Simulation summary

With r²SCAN, we obtain for Hf3Te (Pm-3m) an average volume per atom of 21.3 Å3/atom.